Computed values

Within ωB97M-V//ωB97X-D3(BJ), gas-phase fragmentation of the GeHCl⁻ anion to GeH⁻ and atomic chlorine (remark: not checked against measurements) is found to have a 0 K dissociation energy of 4.22 eV. the gas-phase dissociation SnCl4(OH2)⁺ → SnCl3(OH2) + Cl⁺ was studied in ωB97M-V//ωB97X-D3(BJ) (remark: not checked against measurements), where its 0 K dissociation energy equals 6.16 eV. Within ωB97M-V//ωB97X-D3(BJ), the gas-phase dissociation PO(OMe)2⁺ → PO(OMe)⁺ + OCH3 (remark: not checked against measurements) is found to have a 0 K dissociation energy of 4.98 eV. Within ωB97M-V//ωB97X-D3(BJ), the gas-phase dissociation Ru(PF3)3⁺ → Ru(PF3)2⁺ + PF3 (remark: not checked against measurements) is found to have a 0 K dissociation energy of 1.43 eV. loss of F⁻ from gaseous GeF₂Br₂⁻ to give GeFBr₂ was studied in ωB97M-V//ωB97X-D3(BJ) (remark: not checked against measurements), where its 0 K dissociation energy equals 3.84 eV. the gas-phase dissociation AsH(OMe)⁻ → AsH + OCH3⁻ was studied in ωB97M-V//ωB97X-D3(BJ) (remark: not checked against measurements), where its 0 K dissociation energy equals 2.31 eV. gas-phase fragmentation of the ZrFCl₂⁻ anion to ZrCl₂⁻ and atomic fluorine was studied in ωB97M-V//ωB97X-D3(BJ) (remark: not checked against measurements; a ground state's spin is unsure), where its 0 K dissociation energy equals 6.58 eV. Within ωB97M-V//ωB97X-D3(BJ), removal of one neutral bromine atom from AlF₂Br⁺ in vacuum to leave AlF₂⁺ (remark: not checked against measurements) is found to have a 0 K dissociation energy of 1.62 eV. Within ωB97M-V//ωB97X-D3(BJ), the gas-phase dissociation MoO2Cl2(SMe2)⁺ (rearranged) → MoOCl2(SMe2)⁺ + O (remark: not checked against measurements) is found to have a 0 K dissociation energy of 4.27 eV. Mo(NH₂)₃⁻(g) → Mo(NH₂)₂(g) + NH₂⁻(g) was studied in ωB97M-V//ωB97X-D3(BJ) (remark: not checked against measurements), where its 0 K dissociation energy equals 3.21 eV. loss of O⁻ from gaseous MoO₂F⁻ to give MoOF was studied in ωB97M-V//ωB97X-D3(BJ) (remark: not checked against measurements), where its 0 K dissociation energy equals 6.96 eV. Within ωB97M-V//ωB97X-D3(BJ), the gas-phase dissociation Mo(tBu)F5⁻ → MoF5 + tBu⁻ (remark: not checked against measurements) is found to have a 0 K dissociation energy of 4.53 eV. Within ωB97M-V//ωB97X-D3(BJ), the fragmentation of gas-phase Ni(CO)(N₂)⁺ to CO⁺ and neutral Ni(N₂) (remark: not checked against measurements; unsure, as CCSD(T) disagrees; the double hybrid and the other functionals disagree) is found to have a 0 K dissociation energy of 9.27 eV. the gas-phase dissociation NbF4(NHMe)⁻ → NbF4⁻ + NHMe was studied in ωB97M-V//ωB97X-D3(BJ) (remark: not checked against measurements), where its 0 K dissociation energy equals 3.26 eV. Within ωB97M-V//ωB97X-D3(BJ), the gas-phase dissociation MoCp(OH)2⁻ → Mo(OH)2 + Cp⁻ (remark: not checked against measurements) is found to have a 0 K dissociation energy of 2.60 eV. Within ωB97M-V//ωB97X-D3(BJ), the gas-phase dissociation MoO2(Me-amd)2⁺ → MoO(Me-amd)2⁺ + O (Me-amd: N,N'-dimethylacetamidinato) (remark: not checked against measurements) is found to have a 0 K dissociation energy of 3.16 eV. the gas-phase dissociation Mo(NMe2)3⁺ → Mo(NMe2)2 + NMe2⁺ was studied in ωB97M-V//ωB97X-D3(BJ) (remark: not checked against measurements; a ground state's spin is unsure; the ion is taken intact, though it has a lower isomer), where its 0 K dissociation energy equals 6.20 eV. Within ωB97M-V//ωB97X-D3(BJ), the gas-phase dissociation AlMe3(AsH3)⁻ (in loosely held pieces) → AlMe3⁻ + AsH3 (remark: not checked against measurements) is found to have a 0 K dissociation energy of 0.90 eV. the gas-phase dissociation FeS2⁺ (rearranged) → FeS⁺ + S was studied in ωB97M-V//ωB97X-D3(BJ) (remark: not checked against measurements; unsure, as CCSD(T) disagrees; spin-contaminated; a ground state's spin is unsure), where its 0 K dissociation energy equals 4.04 eV. Within ωB97M-V//ωB97X-D3(BJ), the gas-phase dissociation Hdmae⁺ → CH2NMe2 + CH2OH⁺ (parent molecule: 2-dimethylaminoethanol) (remark: not checked against measurements) is found to have a 0 K dissociation energy of 3.22 eV. the gas-phase dissociation Si(nPr)Cl2⁺ → Si(nPr)Cl + Cl⁺ was studied in ωB97M-V//ωB97X-D3(BJ) (remark: not checked against measurements), where its 0 K dissociation energy equals 9.40 eV. Within ωB97M-V//ωB97X-D3(BJ), the gas-phase dissociation SnMe(OH)3⁻ → Sn(OH)3⁻ + CH3 (remark: not checked against measurements) is found to have a 0 K dissociation energy of 0.37 eV. Within ωB97M-V//ωB97X-D3(BJ), the gas-phase dissociation InMe2Et⁺ → InMe2 + C2H5⁺ (remark: not checked against measurements) is found to have a 0 K dissociation energy of 2.88 eV. Within ωB97M-V//ωB97X-D3(BJ), loss of Cl⁻ from gaseous PtOCl⁻ to give PtO (remark: not checked against measurements) is found to have a 0 K dissociation energy of 3.32 eV.